| Compound | Case | Functional | Remark | Quadrupole coupling C_Q of ²H [MHz] | Field-gradient asymmetry η |
|---|---|---|---|---|---|
| amorphous Ga-Zn-O with Ga:Zn = 2:1 | H atom (neighbours Ga at 1.56 Å (which has 3 O), Ga at 2.04 Å (4 O); nearest O at 2.35 and 2.44 Å) at interstitial H (charge -1; as H on metal; nearest metals Ga at 1.6 Å, Ga at 2.0 Å, Ga at 2.5 Å, Ga at 3.1 Å and Zn at 3.4 Å) | LAK on r²SCAN geometries | such values missed their lab check, which had only other elements; a learned potential made the glass; usually not the lowest form at this charge | 0.092 | 0.10 |
| a-InGaZnO4 | H atom (neighbours Zn at 1.57 Å (which has 3 O), In at 2.25 Å (6 O); nearest O at 2.48 and 2.67 Å) at an O vacancy with one H 2.3 Å away (charge +1; as H on metal; the missing O was bonded to 1 In, 1 Ga and 2 Zn; the metals nearest to the vacant site are Ga at 2.0 Å, Zn at 2.2 Å, Zn at 2.4 Å, In at 3.0 Å and Ga at 3.1 Å) | LAK on r²SCAN geometries | such values missed their lab check, which had only other elements; a learned potential made the glass | 0.074 | 0.10 |
| non-crystalline In–Ga–Zn oxide with [In]:[Ga]:[Zn] = 4:1:1 | H atom (neighbours In at 1.95 Å (which has 4 O), In at 2.06 Å (5 O); nearest O at 2.77 and 2.89 Å) at an O vacancy holding two H (charge +2; as one H on metal and a hydroxyl; the missing O was bonded to 3 In and 1 Zn; nearest metals In at 2.1 Å, In at 2.3 Å, Zn at 2.3 Å, In at 2.6 Å and Ga at 3.3 Å) | r2SCAN | such values missed their lab check, which had only other elements; a learned potential made the glass; the sign means little, as η is near 1 | 0.026 | 0.93 |
| amorphous In-Ga-O with In:Ga = 1:5 | H atom (of a hydroxyl; nearest O at 1.019 and 1.54 Å; its O has Ga at 1.85 Å (which has 4 O), In at 2.12 Å (6 O)) at interstitial H (charge +1; as a hydroxyl; nearest metals Ga at 2.4 Å, Ga at 2.5 Å, In at 2.5 Å, Ga at 2.7 Å and Ga at 3.3 Å) | HSE06 on r²SCAN geometries | such values missed their lab check, which had only other elements; a learned potential made the glass | 0.148 | 0.21 |
| non-crystalline In–Ga–Zn oxide with [In]:[Ga]:[Zn] = 2:1:1 | H atom (neighbours Zn at 1.66 Å (which has 3 O), In at 1.82 Å (4 O); nearest O at 2.37 and 2.72 Å) at an O vacancy with one H 3.4 Å away (charge -1; as H on metal; the missing O was bonded to 3 In and 1 Zn; the metals nearest to the vacant site are Ga at 1.6 Å, In at 1.7 Å, In at 2.4 Å, Zn at 3.0 Å and In at 3.6 Å) | r2SCAN | such values missed their lab check, which had only other elements; a learned potential made the glass; metals trap two of the electrons, and in HSE06 such forms are almost never as stable as charge +1 | 0.063 | 0.44 |
| amorphous In-Zn-O with In:Zn = 1:2 | H atom (neighbours In at 1.87 Å (which has 4 O), Zn at 1.93 Å (4 O); nearest O at 2.61 and 2.73 Å) at an O vacancy holding two H (charge 0; as two H on metals; the missing O was bonded to 2 In and 2 Zn; nearest metals In at 2.1 Å, Zn at 2.2 Å, Zn at 2.4 Å, In at 2.8 Å and Zn at 3.0 Å) | LAK on r²SCAN geometries | such values missed their lab check, which had only other elements; a learned potential made the glass; includes a lasting rearrangement of the glass | 0.049 | 0.08 |
| non-crystalline In–Ga–Zn oxide with [In]:[Ga]:[Zn] = 1:1:2 | H atom (of a hydroxyl; nearest O at 1.001 and 1.67 Å; its O has Zn at 1.90 Å (which has 4 O), Zn at 2.03 Å (4 O), Zn at 2.19 Å (4 O)) at interstitial H (charge -1; as a hydroxyl; nearest metals Zn at 2.4 Å, Zn at 2.5 Å, Zn at 2.6 Å, Zn at 2.7 Å and In at 2.8 Å) | r2SCAN | such values missed their lab check, which had only other elements; a learned potential made the glass; it may ionize in a larger cell; metals trap two of the electrons, and in HSE06 such forms are almost never as stable as charge +1 | 0.190 | 0.08 |
| non-crystalline In–Ga–Zn oxide with [In]:[Ga]:[Zn] = 1:4:1 | H atom (neighbours In at 1.90 Å (which has 4 O), In at 2.10 Å (5 O); nearest O at 2.48 and 2.63 Å) at interstitial H (charge -1; as H on metal; nearest metals In at 1.9 Å, In at 2.1 Å, Ga at 2.8 Å, In at 3.0 Å and Ga at 3.0 Å) | LAK on r²SCAN geometries | such values missed their lab check, which had only other elements; a learned potential made the glass; usually not the lowest form at this charge | 0.032 | 0.86 |
| amorphous Ga-Zn-O with Ga:Zn = 1:1 | H atom (neighbours Zn at 1.66 Å (which has 4 O), Zn at 1.69 Å (4 O); nearest O at 2.58 and 2.69 Å) at interstitial H (charge -1; as H on metal; nearest metals Zn at 1.7 Å, Zn at 1.7 Å, Ga at 3.1 Å, Ga at 3.2 Å and Ga at 3.4 Å) | LAK on r²SCAN geometries | such values missed their lab check, which had only other elements; a learned potential made the glass; usually not the lowest form at this charge | 0.083 | 0.15 |
| amorphous In-Zn-O with In:Zn = 1:1 | H atom (neighbours In at 1.79 Å (which has 5 O); nearest O at 2.86 and 2.91 Å) at interstitial H (charge -1; as H on metal; nearest metals In at 1.8 Å, Zn at 2.6 Å, In at 3.1 Å, Zn at 3.1 Å and Zn at 3.1 Å) | r2SCAN | such values missed their lab check, which had only other elements; a learned potential made the glass; usually not the lowest form at this charge | 0.050 | 0.03 |
| amorphous In-Ga-Zn oxide (In:Ga:Zn = 2:3:1) | H atom (of a hydroxyl; nearest O at 0.981 and 1.83 Å; its O has Ga at 1.94 Å (which has 5 O), Zn at 2.04 Å (6 O)) at interstitial H (charge -1; as a hydroxyl; nearest metals Ga at 2.4 Å, Zn at 2.6 Å, In at 2.8 Å, Ga at 3.0 Å and Ga at 3.1 Å) | HSE06 on r²SCAN geometries | such values missed their lab check, which had only other elements; a learned potential made the glass; metals trap two of the electrons, and in HSE06 such forms are almost never as stable as charge +1; includes a lasting rearrangement of the glass | 0.242 | 0.05 |
| amorphous In-Ga-Zn oxide (In:Ga:Zn = 5:1:3) | H atom (neighbours In at 1.80 Å (which has 4 O), In at 1.93 Å (5 O); nearest O at 2.55 and 2.72 Å) at interstitial H (charge -1; as H on metal; nearest metals In at 1.8 Å, In at 1.9 Å, Zn at 2.8 Å, Ga at 2.9 Å and Zn at 3.2 Å) | LAK on r²SCAN geometries | such values missed their lab check, which had only other elements; a learned potential made the glass; usually not the lowest form at this charge | 0.072 | 0.18 |